[r²SCAN+D3(BJ)] Ir3Zn(100) (I4/mmm, No. 139), 9.6 Å thick: surface energy = 3.22 J/m²
[rev-vdW-DF2] AlCa2Zn7 (P-4m2, No. 115), La_Ca center, 1/8 substitution: density of states within about 0.4 eV of the Fermi level = 0.441 states/eV per atom
[DFT (PBEsol)] AgAu4Nb(110) (P4/mmm, No. 123), 6.1 Å thick: work function = 4.71 eV
[DFT (r2SCAN)] ordered Mg0.2Cd0.6Zn0.2Te (R3m, No. 160): mean electron effective mass = 0.12 electron masses
[hybrid DFT (HSE06)] CoF12Sb2 (P-1, No. 2): largest spin moment on one atom = 2.747 μB
[r²SCAN+D3(BJ)] Al3CuTi2(10-10) (P63/mmc, No. 194), 4.4 Å thick (remark: doubtful: it includes the strain energy of another functional's geometry): surface energy = 2.12 J/m²
[r²SCAN+D3(BJ)] MoReS2Se2 (Pm), sheet, 2 layers: density of states within about 0.2 eV of the Fermi level = 0.498 states/eV per atom
[hybrid DFT (HSE06)] AsScY(100) (P4/nmm, No. 129), 8.1 Å thick (remark: doubtful: it includes the strain energy of another functional's geometry): surface energy = 1.22 J/m²
[DFT (PBEsol)] AgFeY3(010) (P21/m, No. 11), 3.8 Å thick: work function = 2.95 eV
[AM05] Pt5Ti(100) (Cmmm, No. 65), 7.7 Å thick (remark: doubtful: it includes the strain energy of another functional's geometry): surface energy = 2.59 J/m²
[DFT (r2SCAN)] Cu3Au-type Cu3Pt, Al_Cu center, 1/24 substitution: density of states within about 0.4 eV of the Fermi level = 0.331 states/eV per atom
[SevenNet-l3i5 (machine-learned potential)] GaRh4Sc3 (R-3m, No. 166), neutral V_Ga center, 32-atom simulation cell, with respect to the elemental phases: formation energy = 2.62 eV
[DFT (r2SCAN)] Pd7Y (Fm-3m, No. 225), neutral H_i center, palladium-rich, 32 atoms/cell: formation energy = -0.29 eV
[DFT (r2SCAN)] Mn2Zn5Ga (Pbam), neutral Mn vacancy, 32-atom cell, from the pure elements: formation energy = 1.02 eV
[SOGGA11] NbNiSn (P63/mmc, No. 194), Sb_Sn center, 1/12 substitution: substitution energy = 0.08 eV
[rev-vdW-DF2] AlMoTaTi(110) (P4mm, No. 99), 11.5 Å thick: work function = 5.03 eV
[DFT (r2SCAN)] AsSe2, neutral Se vacancy (next to 1 As) in a sheet, 30-atom cell (remark: doubtful): ionization potential = 5.21 eV
[DFT (r2SCAN)] BiCsN(110) (C2/m, No. 12), 9.2 Å thick: surface energy = 0.21 J/m²
[hybrid DFT (HSE06)] orthorhombic-II HfO2(010), 4.9 Å thick: surface energy = 0.91 J/m²
[hybrid DFT (HSE06)] ordered CsI0.5Br1.5 (Cm, No. 8): density = 3.389 g/cm³, mean distance to the nearest neighbour = 3.104 Å, lattice constant a = 9.339 Å, lattice constant b = 6.902 Å, lattice constant c = 9.621 Å, β of the conventional cell = 91.70 °
[vdW-DF] Li2O6RuSn(100) (Pnn2, No. 34), 9.8 Å thick (remark: doubtful: it includes the strain energy of another functional's geometry): surface energy = 0.78 J/m²
[DFT (PBEsol)] Br2H12Sr7 (P-6, No. 174), neutral V_Br center (15-fold site), 63-atom simulation cell, with respect to the elemental phases (remark: doubtful: a label or description may not fit the structure that was computed): formation energy = 4.01 eV
[DFT (r2SCAN)] Co8Cr (I4/mmm, No. 139), Rh_Co center (next to 11 Co and 1 Cr), 1/24 substitution (remark: doubtful: the cells may be in different spin or electronic states, so their differences needn't come from the stated change): density of states within about 0.4 eV of the Fermi level = 0.892 states/eV per atom, spin polarisation near the Fermi level = -49.63 %, net spin moment of the cell = 37.53 μB, largest spin moment on one atom = 2.946 μB
[MACE-MPA-0 (machine-learned potential)] CoCrMn2(110) (P4/mmm, No. 123), 4.0 Å thick: surface energy = 2.01 J/m²